{"formula": "In2O3", "sg": "Pbcn", "case": "+1.5% biaxial strain in the (001) plane", "xc": "r2SCAN", "energy relative to the unstrained cell [meV/atom]": 4.826, "mean in-plane stress, positive in tension [GPa]": 4.378}